[r2SCAN, under hydrostatic pressure] Al2ScCON [R-3m, no. 166]: B (hydrostatic compression) = 191 GPa
[r2SCAN, under hydrostatic pressure] Fe3Zr [P63/mmc, no. 194]: B (hydrostatic compression) = 147.8 GPa
[r2SCAN, under hydrostatic pressure] B20 RuGe [P213]: B (hydrostatic compression) = 186 GPa
[r2SCAN, under hydrostatic pressure] monoclinic sodium nickelate: B (hydrostatic compression) = 127 GPa
[r2SCAN, under hydrostatic pressure] yttrium orthoaluminate [Pnma, no. 62]: B (hydrostatic compression) = 208.8 GPa
[r2SCAN+rVV10, under hydrostatic pressure] Pb3AsI3 [P21/m, no. 11]: B (hydrostatic compression) = 23 GPa
[r2SCAN, under hydrostatic pressure] CuAl2-type diiron boride: B (hydrostatic compression) = 230.8 GPa
[r2SCAN, under hydrostatic pressure] NbGaSr2O6 [I4/m, no. 87]: B (hydrostatic compression) = 176.5 GPa
[r2SCAN, under hydrostatic pressure] ScAl3N4 [Cm]: B (hydrostatic compression) = 186 GPa
[r2SCAN, under hydrostatic pressure] BeZnSi2N4 [I-4, no. 82]: B (hydrostatic compression) = 224 GPa